DFT results

Ge-I, Mg_i, charge +2
functional: HSE06
Mg–Ge distance to the 4 nearest Ge neighbors: 2.60 angstrom
harmonic magnesium–germanium stretch constant for the 4 closest germanium atoms: 4.1 eV/Å²
distance from Mg to each of its 5th through 10th closest Ge neighbors: 2.89 angstrom
k_stretch(Mg–Ge) for the 5th–10th nearest Ge: 1.7 eV/Å²